DFT results

With PET-OMat-S (machine-learned potential), we obtain for tetragonal K2LaReN4 (I-4) (remark: doubtful: it relaxed to a cell whose proportions differ from the given one's by over 8%) a bulk modulus of 41 GPa.
With r2SCAN, we obtain for monoclinic Bi2YInO6 (Pc) (+2.4% biaxial strain in (001), no Poisson relaxation) (remark: doubtful) a hole mass (harmonic mean over directions) of 2.154 m_e.
With r2SCAN, we obtain for rhombohedral SrPdCl6 (R-3m) an energy of formation of -1.35 eV per atom.
Calculations on cubic LiTiIrSn (F-43m) with HSE06 (remark: doubtful) yield a mean electron mass of 1.45 electron masses.